Calculations on cristobalite-type BPO4 [I-4] (+1.5% biaxial strain in the (110) plane, other dimensions held) with DFT (PBEsol) yield a strain energy Es of 2.400 meV per atom and an average in-plane stress (σxx + σyy)/2 (tensile > 0) of 2.573 GPa.